Ti₃Co₃GeSi₂ [P6̄2m, no. 189], at p = 12 GPa | DFT (PBE) | computed energy gap: 0.00 eV